{"compound": "Cr₂PdTe₆", "space_group": "P3̄1m", "method": "rVV10", "compression modulus [GPa]": 41}
{"compound": "InTaO₄", "space_group": "I4₁md", "method": "DFT-PBEsol", "remark": "doubtful: two programs disagree under PBEsol", "193 nm extinction coefficient": 1.254}
{"compound": "HfTi₅Te₁₈", "space_group": "P1", "method": "PET-OMat-S (machine-learned potential)", "remark": "doubtful: it includes the strain energy of another functional's geometry", "alloy formation enthalpy from the P21/m parent compounds HfTe₃ and TiTe₃ [meV atom⁻¹]": 2.157}
{"compound": "Cu₃SbSe₄", "space_group": "P4̄3m", "method": "HISS", "average DOS within approximately ±0.4 eV of the Fermi level [states/eV per atom]": 0.127}
{"compound": "Au₂AgIn", "space_group": "I4̄m2", "method": "r²SCAN+SOC", "computed VBM–CBM gap [eV]": 0.00}
{"compound": "HfRh2Zn", "space_group": "Fm-3m", "system": "neutral H interstitial, 32-atom cell, from the pure elements", "method": "GAM", "remark": "doubtful: it includes the strain energy of another functional's geometry", "defect formation energy [eV]": 1.11}
{"compound": "WAlC₂", "space_group": "P3m1", "system": "B-for-C substitution (BC) (next to 1 Al and 3 W), 1 in 18", "method": "r²SCAN+rVV10", "remark": "doubtful: it includes the strain energy of another functional's geometry", "energy of substitution [eV]": 0.55}
{"compound": "HfCuGeSi", "space_group": "P4/nmm", "method": "DFT-r2SCAN", "heat of formation [eV per atom]": -0.45}
{"compound": "CuC₂N₃", "space_group": "Cmcm", "system": "Ru-for-Cu substitution (RuCu), 1 in 6", "method": "r²SCAN+D3(BJ)", "net spin magnetic moment per cell [μB]": 3, "maximum atom-resolved spin moment [μB]": 2.354}
{"compound": "(110)-oriented BaPtPdAl₂ surface", "space_group": "Cmme", "system": "6.7 Å film", "method": "DFT-HSE06", "computed VBM–CBM gap [eV]": 0.00}
{"compound": "InSnBi", "space_group": "P3m1", "system": "neutral Sn-on-Bi antisite, 27-atom cell", "method": "DFT (LDA)", "average DOS within approximately ±0.4 eV of the Fermi level [states/eV per atom]": 0.538}
{"compound": "In₃GaAl₄As₈", "space_group": "Pm", "system": "B-for-Al substitution (BAl) (site 2 of 4), 25% B", "method": "DFT-HSE06", "unit cell dimension a [Å]": 8.108, "lattice parameter b [Å]": 4.035, "unit-cell edge length c [Å]": 12.16, "mean dopant–neighbour distance over the 4 closest atoms [Å]": 2.220, "lattice volume change on a per-atom basis [%]": -5.625}
{"compound": "TaW₂Mo₅", "space_group": "I4/mmm", "system": "neutral W antisite on the Ta site (WTa), 32-atom cell", "method": "DFT-r2SCAN", "average DOS within approximately ±0.4 eV of the Fermi level [states/eV per atom]": 0.468}
{"compound": "Ge₂BiSb₃Te₈", "space_group": "Cm", "system": "neutral vacant Te site (VTe) (site 7 of 8), 42-atom cell, from the pure elements", "method": "DFT (LDA)", "remark": "doubtful: it includes the strain energy of another functional's geometry", "defect formation energy [eV]": 1.82}
{"compound": "Sc₅CuSe₅S₃", "space_group": "Cm", "method": "BLYP", "computed VBM–CBM gap [eV]": 0.97}
{"compound": "SrZrPI", "space_group": "R3m", "system": "(11-20) surface, 6.0 Å film", "method": "DFT-r2SCAN", "average nearest-neighbour interatomic distance [Å]": 2.777, "distance between the top and bottom atomic planes of the slab [Å]": 4.532, "minimum distance between any two atoms [Å]": 2.512}